Formula	Symmetry	Case	Functional	Remark	Result
PbMg2SeTe2	Imm2	+2% uniaxial strain along [010]	SCAN	-	total energy per atom referenced to zero strain 0.860 meV atom⁻¹; uniaxial stress (tension positive) 0.391 GPa
Zn3S2Te	I-4m2	-1.5% biaxial strain in the (001) plane	Stillinger-Weber (force field)	-	total energy per atom referenced to zero strain 4.536 meV atom⁻¹; average in-plane normal stress (+ tensile, − compressive) -2.124 GPa
ZrNb3Si2C6	P3m1	-	LDA	-	DOS within ~0.4 eV of E_F 0.300 states/eV per atom
FeP	F-43m	-	PBE	without LO-TO splitting	highest Γ-point phonon frequency 446 cm-1
HfPtS4	P2/m	-1.6% uniaxial strain along [001]	GW (G0W0 from PBE)	doubtful: the step to a band edge, which was taken from another method's bands, may not hold here	theoretical E_g (direct) 1.577 eV
SnGeSi4N8	Pm	-	HSE06@PBE	-	theoretical E_g (direct) 4.193 eV
PbTiO3	Amm2	-	r²SCAN	doubtful: it includes the strain energy of another functional's geometry	relative energy E_rel (reference: R3m structure) -1.70 meV atom⁻¹
GeSi5	Pmma	-	AM05	-	hole conductivity effective mass (directional harmonic mean) 0.199 m₀
PtPdSi2	Pmn2_1	+2.4% uniaxial strain along [100]	PBEsol	-	largest Pd–ligand distance in the first coordination shell 2.898 Å; mean strain normal to the load axis -0.907 %
ZrMoN2	P-3m1	-	PBEsol	-	second-order elastic constant C33 713.7 GPa; second-order elastic constant C44 234.5 GPa; polycrystalline Poisson's ratio ν (Hill average) 0.238; polycrystalline longitudinal sound velocity 8.246 km s⁻¹; v_t (polycrystal) 4.834 km s⁻¹; θ_D from the mean sound velocity 721.0 K
AuCu3O2	R-3m	-	PBEsol	without LO-TO splitting	highest Γ-point phonon frequency 657 cm-1
Hf4Ni3Sb2As6	P-4m2	-	PBE	-	largest atomic spin magnetic moment 0.000 μ_B
CdTe	-	-4.5% uniaxial strain along [111]	Stillinger-Weber (force field)	-	lowest zone-center optical phonon frequency (negative if imaginary) 171.0 cm-1
Ni3Sb	R-3m	-	PBE	-	calculated density 8.393 g cm⁻³; mean distance to the closest neighbouring atom 2.487 Å; a 3.080 Å; lattice parameter c 21.51 Å; mean Sb-site bond distance (CN = 12) 2.843 Å
InB5N6	R32	-	PBE+D3(BJ)	-	V/N 10.1 Å^3/atom
CaPbZr2O6	Amm2	at 16 GPa	PBEsol	-	theoretical energy gap 2.89 eV